At the rev-vdW-DF2 level, Ti(C6H6) adsorbed on an aluminum-terminated γ-TiAl(110) slab shows a shortest bond from adsorbate Ti to surface Ti of 2.62 Å, a shortest bond from adsorbate Ti to surface Al of 2.75 Å, a longest Ti-C bond length within the adsorbate of 2.37 Å and a longest C-C bond length within the adsorbate of 1.44 Å.